Formula & Space group & System & Theory & Remark & Surface energy σ [J m-2] \\
\hline
RhCo(101) surface & P4/mmm & 10.5 Å thick & BEEF-vdW & - & 1.9 \\
Mn2Fe3Pd3Ni2 & P4mm & (110) surface, 5.7 Å film & HSEsol & not the ground state; doubtful: it includes the strain energy of another functional's geometry & 1.8 \\
CaYAuSn(110) surface & F$\bar{4}$3m & 5.2 Å thick & r2SCAN+SOC & doubtful: it includes the strain energy of another functional's geometry & 0.7 \\
fluorite-type PtIn$_2$(311) surface & - & 7.7 Å thick & PBEsol & - & 1.2 \\
Ba$_4$SbBr$_5$(110) surface & C2/m & 19.0 Å thick & r2SCAN+D3(BJ) & - & 0.4 \\
CaPtAs(11$\bar{2}$0) surface & P$\bar{6}$m2 & 10.5 Å thick & LDA & doubtful: it includes the strain energy of another functional's geometry & 1.2 \\
SrPdNiAl$_5$(100) surface & Imm2 & 10.1 Å thick & PBEsol & - & 1.4 \\
Cd3ZnSTe3 & R3m & (11-20) surface, 6.6 Å film & MACE-MPA-0 (machine-learned potential) & - & 0.2 \\
MgPt$_2$Al(100) surface & I4/mmm & 10.2 Å thick & PET-OMat-S (machine-learned potential) & - & 1.3 \\
Y$_2$IrNi(100) surface & P2$_1$/m & 10.4 Å thick & PET-OMat-S (machine-learned potential) & - & 0.8 \\
YZnSbO(100) surface & P4/nmm & 4.0 Å thick & MACE-MPA-0 (machine-learned potential) & - & 0.5 \\
Y$_2$PdGe(010) surface & P2$_1$/m & 12.8 Å thick & r2SCAN+SOC & doubtful: it includes the strain energy of another functional's geometry & 1.3 \\
Y2PTe & R-3m & (11-20) surface, 6.1 Å film & PBEsol & - & 1.2 \\
MgHg$_2$Zn$_2$Te$_5$(11$\bar{2}$0) surface & R3m & 4.5 Å thick & AM05 & doubtful: it includes the strain energy of another functional's geometry & 0.2 \\
Sc2AsSb & P4/mmm & (110) surface, 11.2 Å film & r²SCAN & - & 0.6 \\
Pt$_4$Au(101) surface & I4/m & 10.0 Å thick & r²SCAN & - & 1.9 \\
Hf$_3$TaNb$_2$C$_6$(010) surface & C2/m & 14.4 Å thick & PET-MAD-S 1.6 (machine-learned potential) & - & 3.6 \\
ZrIrP(10$\bar{1}$0) surface & P$\bar{6}$2m & 22.1 Å thick & PBEsol & - & 2.4 \\
Zr2NiSi2 & C2/m & (010) surface, 3.9 Å film & HSE06 & doubtful: it includes the strain energy of another functional's geometry & 2.4 \\
MgNiP(100) surface & P4/nmm & 7.5 Å thick & r²SCAN & - & 1.1 \\
CaZnGe(11$\bar{2}$0) surface & P$\bar{6}$m2 & 6.3 Å thick & PBEsol & - & 1.2 \\
LaTaO$_4$(001) surface & I4$_1$/a & 11.5 Å thick & PET-OMAD-S (machine-learned potential) & - & 0.4 \\
La$_3$Pt$_2$NiIn$_3$(10$\bar{1}$0) surface & P$\bar{6}$2m & 13.1 Å thick & LDA & doubtful: it includes the strain energy of another functional's geometry & 1.3 \\
CdBiS$_2$Cl(010) surface & C2/m & 7.9 Å thick & HSE06 & - & 0.3 \\
Cu$_2$SiSeTe$_2$(110) surface & Cmc2$_1$ & 12.1 Å thick & PBEsol & - & 0.3 \\
Fe$_2$Hf$_3$Si$_4$(010) surface & C2/m & 7.8 Å thick & MACE-MPA-0 (machine-learned potential) & - & 2.1 \\
RuIr(110) surface & I4$_1$/amd & 5.4 Å thick & PET-MAD-S 1.6 (machine-learned potential) & - & 3.2 \\
TiIrZn$_2$(110) surface & F$\bar{4}$3m & 6.5 Å thick & optB88-vdW & doubtful: it includes the strain energy of another functional's geometry & 1.6 \\
Ga2Al2NP3 & P3m1 & (11-20) surface, 5.5 Å film & SevenNet-l3i5+D3(BJ) (machine-learned potential) & - & 0.8 \\
Pd$_3$Ni$_2$(001) surface & C2/c & 8.6 Å thick & MEAM (force field) & - & 1.4 \\
Pt2GeSi2 & P21/m & (100) surface, 11.9 Å film & rev-vdW-DF2 & doubtful: it includes the strain energy of another functional's geometry & 1.1 \\
Co$_4$AgAl$_5$(110) surface & P4/mmm & 6.0 Å thick & HISS & doubtful: it includes the strain energy of another functional's geometry & 2.3 \\